{"compound": "low-density amorphous InGaZnO4 (4.75 g/cm³)", "system": "O atom (bonded to 1 In, 1 Ga and 1 Zn; 3.27 Å from the defect) at interstitial H (charge -1; as a hydroxyl; nearest metals Ga at 2.5 Å, Zn at 2.7 Å, In at 2.8 Å, In at 3.1 Å and In at 3.1 Å)", "method": "HSE06 on r²SCAN geometries", "remark": "such values missed their lab check; a learned potential made the glass; metals trap two of the electrons, and in HSE06 such forms are almost never as stable as charge +1; includes a lasting rearrangement of the glass", "electric quadrupole coupling constant C_Q of the O-17 nucleus [MHz]": 6.05}